DFT results

Formula	System	Method	Remark	Result
OH-terminated amorphous InGaZnO4 (6.9 OH nm⁻²)	Zr atom (in C12H33N4Zr; bonded to 4 N, and to 2 O of the surface) of reacted Zr(NEtMe)4 (turned into C12H33N4Zr (with H from the slab, on Ga and O)), coverage 0.43 per nm²	r2SCAN ΔSCF on r2SCAN+rVV10 geometries	not checked against measurements; one small patch, and a learned potential made the glass; the surface is metastable, as it has a lower form; other products may be lower; less sure for a transition metal in a compound	core-level Zr 3d5/2 binding-energy shift (relative to Zr bonded to 4 N in gaseous Zr(NEtMe)4) 0.19 eV; initial-state part of the Zr 3d5/2 shift (relative to Zr bonded to 4 N in gaseous Zr(NEtMe)4) 0.94 eV; final-state (screening) part of the Zr 3d5/2 shift (relative to Zr bonded to 4 N in gaseous Zr(NEtMe)4) -0.75 eV
gas-phase reaction MoO2(OH)Cl + H2O → MoO2(OH)2 + HCl	-	r2SCAN-D4//ωB97X-D3(BJ)	the same calculation in ωB97M-V missed its lab check on transition metals' reaction enthalpies	ΔH of reaction at 298 K 24.1 kJ mol⁻¹
Si–O bond cleavage in the silicon oxynitride cluster model Si(NH2)2(OH)-OSiH3 by H2PO4⁻ in aqueous solution	3 further explicit waters, etchant at 1 mol/L, associative path	PBE0-D3(BJ)/SMD//B3LYP-D4	this method missed its lab check; probably overstates the barrier, as another protonated group would leave first	maximum Gibbs energy rise from the reactants or any on- or off-path minimum to a later transition state at 25 °C 62.8 kJ mol⁻¹; per-bond log10 TST rate (rate in s⁻¹) for 1 M etchant at T = 25 °C 1.8
Si dangling bond (backed by three N) with the Si replaced by Sb, near the interface of Si3N4 on the polar faces of GaN	5.1 Å into the amorphous Si3N4 from interface 2, the N face, (000-1), of GaN against Si3N4	HSE06	one site in one model; not checked against measurements	passivation reaction energy (negative if exothermic) exchanging atoms with rhombohedral Sb and Si (Fermi level at mid-gap of GaN) 1.57 eV
α-cristobalite SiO2(101) surface with 4.9 single silanol groups/nm²	reaction O-SiH2(NEt2)* + NH3 → O-SiH(NH2)(NEt2)* + H2 (co-reactant's ligand exchange; following O-H* + SiH2(NEt2)2 → O-SiH2(NEt2)* + HNEt2; the grafted Si is bonded to one O of the surface), 1.63 nm² cell	r2SCAN+rVV10	-	calculated band gap of the thin slab before the reaction step (surface states included) 5.19 eV; calculated E_LUMO − E_HOMO of the thin slab in the TS configuration (surface states counted) 4.24 eV; calculated thin-slab band gap including surface states after the reaction and removal of any gaseous product 4.21 eV
otherwise bare InAs(110)	reaction PH3(g) + CH3* → PH2* + CH4(g) (exchange with a surface group; the molecule's H atom bonds to the surface group's C atom, and the rest of the molecule stays on the surface) at a surface In atom, a neighbouring As bears H, 1.57 nm² cell	transition-state theory on rev-vdW-DF2//r2SCAN+rVV10	not checked against measurements	log10 of the reaction rate per free site in s⁻¹ from the gas at 1 Torr and 400 °C -1.4; log10 of the reaction rate per free site in s⁻¹ from the gas at 1 Torr and 550 °C -0.8; log10 of the reaction rate per free site in s⁻¹ from the gas at 1 Torr and 700 °C -0.3; base-10 logarithm of the rate constant (s⁻¹) at 400 °C, with the adsorbed state as the initial state 4.5; base-10 logarithm of the rate constant (s⁻¹) at 550 °C, with the adsorbed state as the initial state 5.8; base-10 logarithm of the rate constant (s⁻¹) at 700 °C, with the adsorbed state as the initial state 6.7
Mo(110) surface with a 1/2 ML (2×1) oxygen overlayer in threefold sites	N atom (in C8H21N2Si; bonded to H, C and Si; donating an H bond to O) of reacted SiH2(NHtBu)2 (split into C8H21N2Si (on O) and H (on Mo)), coverage 0.55 per nm²	RPBE ΔSCF on r2SCAN+rVV10 geometries	not checked against measurements; other products may be lower	core-level N 1s binding-energy shift (relative to N bonded to H, C and Si in gaseous SiH2(NHtBu)2, after adding the adsorbate-free surface's work function) 0.01 eV
interstitial H in amorphous In-Si oxide (In:Si = 14:1)	mean over O sites bonded to 3 In + 1 Si	r2SCAN	a learned potential made the glass; not checked against measurements	ΔE_site relative to the average oxygen site (charge +1) 0.63 eV
free-standing HfO2 slab (parent phase: monoclinic P21/c, orientation: (-111), cation layers: 6)	2×1 cell, bare, doped with 1 Si for Hf per 87 Å² cell, dopants in the second cation layer	r2SCAN+rVV10	not checked against measurements	average bond-vector distortion on doping, cation layer 1 counted from the dopant side 0.08 Å; average bond-vector distortion on doping, cation layer 2 counted from the dopant side 0.16 Å; average bond-vector distortion on doping, cation layer 3 counted from the dopant side 0.07 Å; average bond-vector distortion on doping, cation layer 4 counted from the dopant side 0.03 Å; average bond-vector distortion on doping, cation layer 5 counted from the dopant side 0.01 Å; average bond-vector distortion on doping, cation layer 6 counted from the dopant side 0.00 Å
amorphous 1:3:2 indium-gallium-zinc oxide	O atom (bonded to 2 Ga and 1 Zn; 4.00 Å from the defect) at interstitial H (charge -1; as H on metal; nearest metals Zn at 1.6 Å, Ga at 1.9 Å, Ga at 2.7 Å, Zn at 2.7 Å and Zn at 3.6 Å)	LAK on r2SCAN geometries	such values missed their lab check; a learned potential made the glass; usually not the lowest form at this charge	¹⁷O NMR quadrupolar coupling parameter C_Q 5.55 MHz
CH3O adsorbed on a (211) iridium surface already carrying 1.6 ethylcyclopentadienyl ligands per square nanometer	1.82 nm² cell	rev-vdW-DF2	this method missed its lab check on clean surfaces; the clean surface's cell may differ in width	adsorption energy relative to that on the clean surface (positive = destabilized) 0.09 eV
clean amorphous Al2O3	C atom (bonded to 3 H and Ga; one of 2 alike) of intact adsorbed GaMe3, coverage 0.90 per nm²	HSE06 ΔSCF on r2SCAN+rVV10 geometries	its lab check passed, but had no case like this; one small patch, and a learned potential made the glass; partly dissociated, with a bond stretched by over 18%; at best metastable, as a reacted form is lower	binding energy Eb of the carbon 1s level with respect to the vacuum level of the surface without adsorbates (calibrated to one measured line) 289.72 eV